Task: estimate the r2SCAN-D4/SMD//B3LYP-D4 with no outer waters result for the aqueous conversion of [MoO2(C2HO4)2(C2O4)]²⁻ (distorted octahedral, singlet, ligand bound by 4 carboxyl O, protonated at carboxyl O ×2) to [MoO(C2O4)3]²⁻ (pentagonal bipyramidal, singlet, ligand bound by 6 carboxyl O) (balanced by liquid water; ligand, in any protonation state: oxalate) (remark: not checked against measurements).
Answer: standard Gibbs energy change at 25 °C -1.3 kJ/mol

Task: estimate the PBE0-D3(BJ)/SMD//B3LYP-D4 with no outer waters result for the aqueous conversion of [Ge(C2H2O3)(OH)4]²⁻ (octahedral, singlet, ligand bound by 1 alcohol O and 1 carboxyl O) to [Ge(C2H2O3)(OH)4]²⁻ (trigonal bipyramidal, singlet, ligand bound by 1 alcohol O) (ligand, in any protonation state: glycolate) (remark: not checked against measurements).
Answer: standard Gibbs energy change at 25 °C 9.1 kJ/mol

Task: estimate the ωB97M-V/SMD//B3LYP-D4 with no outer waters result for the aqueous conversion of [Sn(C3H2O4)2(H2O)2] (octahedral, singlet, ligand bound by 4 carboxyl O) to [Sn(C3H2O4)(C3H3O4)(OH)(H2O)2] (octahedral, singlet, ligand bound by 3 carboxyl O, protonated at carboxyl O) (balanced by liquid water; ligand, in any protonation state: malonate) (remark: not checked against measurements).
Answer: standard Gibbs energy change at 25 °C 9.6 kJ/mol

Task: estimate the ωB97M-V/SMD//B3LYP-D4 with no outer waters result for the aqueous conversion of [Ce(C5H7O2)(H2O)6]³⁺ (square antiprismatic, singlet, ligand bound by 2 carbonyl O) to [Ce(C5H7O2)(H2O)7]³⁺ (capped square antiprismatic, singlet, ligand bound by 2 carbonyl O) (balanced by liquid water; ligand, in any protonation state: acetylacetonate) (remark: not checked against measurements).
Answer: standard Gibbs energy change at 25 °C 0.0 kJ/mol

Q: What does r2SCAN-D4/SMD//B3LYP-D4 with no outer waters give for the aqueous conversion of [Cr(C2H5O7P2)(OH)(H2O)3]⁻ (octahedral, quartet, ligand bound by 2 phosphoryl O, protonated at alcohol O and phosphoryl O) to [Cr(C2H4O7P2)(H2O)3]⁻ (octahedral, quartet, ligand bound by 1 alcohol O and 2 phosphoryl O, protonated at phosphoryl O) (balanced by liquid water; ligand, in any protonation state: 1-hydroxyethane-1,1-diphosphonate) (remark: not checked against measurements)?
A: The standard Gibbs energy change at 25 °C is 7.7 kJ/mol.

Task: estimate the ωB97M-V/SMD//B3LYP-D4 with no outer waters result for the aqueous conversion of [Ge(H3SiO4)2(OH)3]⁻ (trigonal bipyramidal, singlet, ligand bound by 2 O, protonated at O ×6) to [Ge(H2SiO4)(H3SiO4)(OH)2]⁻ (tetrahedral, singlet, ligand bound by 2 O, protonated at O ×5) (balanced by liquid water; ligand, in any protonation state: silicate) (remark: not checked against measurements).
Answer: standard Gibbs energy change at 25 °C 5.0 kJ/mol

Q: What does ωB97M-V/SMD//B3LYP-D4 with 12 explicit outer waters and a learned potential's vibrations give for the aqueous conversion of [Hf(C2H3O2)2(OH)4]²⁻ (pentagonal bipyramidal, singlet, ligand bound by 3 carboxyl O) to [Hf(C2H3O2)2(OH)4]²⁻ (octahedral, singlet, ligand bound by 2 carboxyl O) (ligand, in any protonation state: acetate) (remark: not checked against measurements; unsure by about 10 kJ/mol)?
A: The standard Gibbs energy change at 25 °C is 2.0 kJ/mol.

Task: estimate the r2SCAN-D4/SMD//B3LYP-D4 with no outer waters result for the aqueous conversion of [Ni(C2H4NO2)3]⁻ (octahedral, triplet, ligand bound by 3 amine N and 3 carboxyl O) to [Ni(C2H4NO2)3(H2O)]⁻ (octahedral, triplet, ligand bound by 3 amine N and 2 carboxyl O) (balanced by liquid water; ligand, in any protonation state: glycinate) (remark: not checked against measurements).
Answer: standard Gibbs energy change at 25 °C 20.6 kJ/mol

Task: estimate the ωB97M-V/SMD//B3LYP-D4 with 12 explicit outer waters and a learned potential's vibrations result for the aqueous conversion of [CeO(C2H5NO2)(H2O)5]²⁺ (pentagonal bipyramidal, singlet, ligand bound by 1 carboxyl O, protonated at amine N) to [CeO(C2H5NO2)(H2O)4]²⁺ (pentagonal bipyramidal, singlet, ligand bound by 2 carboxyl O, protonated at amine N) (balanced by liquid water; ligand, in any protonation state: glycinate) (remark: not checked against measurements; unsure by about 10 kJ/mol; a species may have a lower form).
Answer: standard Gibbs energy change at 25 °C 10.0 kJ/mol

Q: What does PBE0-D3(BJ)/SMD//B3LYP-D4 with no outer waters give for the aqueous conversion of [Ce(C4H5NO4)(H2O)6]⁺ (tricapped trigonal prismatic, doublet, ligand bound by 1 amine N and 2 carboxyl O) to [Ce(C4H6NO4)(OH)(H2O)5]⁺ (square antiprismatic, doublet, ligand bound by 2 carboxyl O, protonated at amine N) (balanced by liquid water; ligand, in any protonation state: iminodiacetate) (remark: not checked against measurements; a structure keeps a stray imaginary mode)?
A: The standard Gibbs energy change at 25 °C is 27.9 kJ/mol.

Task: estimate the LC-ωPBE-D3(BJ)/SMD//B3LYP-D4 with no outer waters result for the aqueous conversion of [Ti(C5H7O2)2(H2O)2]²⁺ (octahedral, singlet, ligand bound by 4 carbonyl O) to [Ti(C5H7O2)(C5H8O2)(OH)(H2O)]²⁺ (octahedral, singlet, ligand bound by 4 carbonyl O, protonated at C) (balanced by liquid water; ligand, in any protonation state: acetylacetonate) (remark: not checked against measurements).
Answer: standard Gibbs energy change at 25 °C -15.2 kJ/mol

Q: What does LC-ωPBE-D3(BJ)/SMD//B3LYP-D4 with no outer waters give for the aqueous conversion of [Zn(CH2N5)2(OH)(H2O)]⁻ (distorted tetrahedral, singlet, ligand bound by 2 ring N) to [Zn(CH2N5)2(OH)(H2O)2]⁻ (trigonal bipyramidal, singlet, ligand bound by 2 ring N) (balanced by liquid water; ligand, in any protonation state: 5-aminotetrazolate) (remark: not checked against measurements)?
A: The standard Gibbs energy change at 25 °C is 17.7 kJ/mol.